First-principles data

formula & system & functional & remark & ε$_{xx}$^∞ (x ⊥ c) & ε$_{∞}$ parallel to c \\
\hline
wurtzite AlN co-doped with Sr (4.17% of cation sites) and Hf (4.17% of cation sites) & stress-free, one quasi-random Al44Sr2Hf2N48 cell & r²SCAN+rVV10 & this method missed its lab check & 4.45 & 4.64 \\
cation-deficient wurtzite Al$_{0.67}$Sc$_{0.33}$N with 4.17% of cation sites vacant to compensate Si on 12.5% of cation sites & stress-free, one quasi-random Al24Sc16Si6N48 cell & DFT-LDA & the same calculation in r2SCAN+rVV10 missed its lab check & 5.42 & 5.65 \\
In-doped wurtzite Al$_{0.83}$Sc$_{0.17}$N with In on 8.33% of cation sites & stress-free, one quasi-random Al36Sc8In4N48 cell & GGA-PBEsol & the same calculation in r2SCAN+rVV10 missed its lab check & 5.19 & 5.47 \\
Zn/O co-substituted wurtzite Al$_{0.67}$Sc$_{0.33}$N (2.08% of cation sites Zn, 2.08% of anion sites O) & stress-free, one quasi-random Al31Sc16ZnN47O cell & HSE06 hybrid DFT & the same calculation in r2SCAN+rVV10 missed its lab check & 4.73 & 4.99 \\
wurtzite ZnO with Li on 4.17% of the cation sites and Ga on 4.17% of the cation sites & stress-free, one quasi-random Zn44Li2Ga2O48 cell & r2SCAN meta-GGA & the same calculation in r2SCAN+rVV10 missed its lab check & 4.22 & 4.28 \\
wurtzite AlN with Y on 16.7% of the cation sites & (0001) film at +1% biaxial strain, one quasi-random Al40Y8N48 cell & r²SCAN+rVV10 & this method missed its lab check & 4.73 & 4.86 \\
Sc-doped wurtzite GaN with Sc on 50% of cation sites & stress-free, one quasi-random Ga24Sc24N48 cell & GGA-PBEsol & the same calculation in r2SCAN+rVV10 missed its lab check & 6.39 & 6.72 \\
wurtzite AlN co-doped with Mg (16.7% of cation sites) and Ti (16.7% of cation sites) & stress-free, one quasi-random Al32Mg8Ti8N48 cell & GGA-PBEsol & the same calculation in r2SCAN+rVV10 missed its lab check & 5.41 & 5.80 \\
wurtzite GaN co-doped with Ca (8.33% of cation sites) and Si (8.33% of cation sites) & (0001) film at +2% biaxial strain, one quasi-random Ga40Ca4Si4N48 cell & GGA-PBEsol & the same calculation in r2SCAN+rVV10 missed its lab check & 6.04 & 6.09 \\
wurtzite AlN co-doped with Ca (25% of cation sites) and Ge (25% of cation sites) & stress-free, one quasi-random Al24Ca12Ge12N48 cell & HSE06 hybrid DFT & the same calculation in r2SCAN+rVV10 missed its lab check & 4.68 & 4.76 \\
Gd-doped wurtzite AlN with Gd on 8.33% of cation sites & (0001) film at -3% biaxial strain, one quasi-random Al44Gd4N48 cell & GGA-PBEsol & the same calculation in r2SCAN+rVV10 missed its lab check & 4.89 & 5.14 \\
wurtzite AlN co-doped with Mg (8.33% of cation sites) and Hf (8.33% of cation sites) & (0001) film at 0% biaxial strain, one quasi-random Al40Mg4Hf4N48 cell & r2SCAN meta-GGA & the same calculation in r2SCAN+rVV10 missed its lab check & 4.47 & 4.72 \\
In-doped wurtzite AlN (25% of cations replaced), dopants in full columns along [0001] & stress-free, Al36In12N48 cell & GGA-PBEsol & the same calculation in r2SCAN+rVV10 missed its lab check & 5.24 & 5.47 \\
wurtzite Al0.75Sc0.25N with O on 6.25% of the anion sites and compensating vacancies on 2.08% of the cation sites & (0001) film at +3% biaxial strain, one quasi-random Al35Sc12N45O3 cell & r2SCAN meta-GGA & the same calculation in r2SCAN+rVV10 missed its lab check & 4.71 & 4.88 \\
Zn/O co-substituted wurtzite Al$_{0.67}$Sc$_{0.33}$N (4.17% of cation sites Zn, 4.17% of anion sites O) & stress-free, one quasi-random Al30Sc16Zn2N46O2 cell & r²SCAN+rVV10 & this method missed its lab check & 4.97 & 5.26 \\
wurtzite AlN co-doped with In (16.7% of cation sites) and Gd (16.7% of cation sites) & stress-free, one quasi-random Al32In8Gd8N48 cell & r²SCAN+rVV10 & this method missed its lab check & 5.24 & 5.38 \\